Computed values

ordered Sc0.5Ga0.5N in R3m, on the lattice of ScAlN2
functional: PBEsol0
calculated smallest direct gap: 4.207 eV

ordered Mg0.4Cd0.2Zn0.4Te in I-4m2
functional: HSE06 hybrid DFT
calculated smallest direct gap: 2.244 eV
hole mass (harmonic mean over directions): 0.354 m_e
shear modulus (Hill average): 17.05 GPa
Young's modulus (Hill average): 44.95 GPa
elastic constant C11: 68.35 GPa
elastic constant C12: 20.77 GPa

Sr2CdMoO6 in I4/m, on the lattice of Sr2ZnMoO6
functional: r2SCAN+D3(BJ)
calculated smallest direct gap: 2.702 eV

rutile stannic oxide in P42/mnm, +1.6% uniaxial strain along [110], other dimensions held
functional: HSE06 hybrid DFT
calculated smallest direct gap: 2.764 eV
energy relative to the unstrained cell: 3.883 meV/atom
uniaxial stress, positive in tension: 6.325 GPa
experiment: unstrained SnO2 (rutile, P42/mnm): band gap 3.62 eV (298 K)

B2NP in P-4m2, +1.5% biaxial strain in the (110) plane
functional: r2SCAN+D3(BJ)
calculated smallest direct gap: 1.550 eV

wurtzite CdS in P63mc, +2% uniaxial strain along [0001], other dimensions held
functional: HLE17
calculated smallest direct gap: 2.143 eV
experiment: unstrained CdS (greenockite, P63mc): band gap 2.4 eV

β-silver aluminum oxide, +1.5% uniaxial strain along [001]
functional: evGW@r2SCAN
calculated smallest direct gap: 3.392 eV

scheelite-type strontium molybdate(VI) in I41/a, +4.5% biaxial strain in the (100) plane, other dimensions held
functional: DD-RSH-CAM
calculated smallest direct gap: 7.223 eV